{"compound": "wurtzite ZnO", "space_group": "P63mc", "system": "(10-10) surface, 11.4 Å film", "method": "Tersoff (force field)", "γ_surf [J/m2]": 0.6}
{"compound": "(11-20) tungsten dinitride surface", "space_group": "P6_3/mmc", "system": "4.4-Å-thick slab", "method": "DFT (PBEsol)", "γ_surf [J/m2]": 3.6}
{"compound": "(010) ordered Ga0.5Al0.5P0.75As0.25 surface", "space_group": "Cm", "system": "7.8-Å-thick slab", "method": "DFT (PBE)", "γ_surf [J/m2]": 0.7}
{"compound": "GaAlN2", "space_group": "P3m1", "system": "(11-20) surface, 7.9 Å film", "method": "PET-MAD-S 1.6 (machine-learned potential)", "γ_surf [J/m2]": 2.2}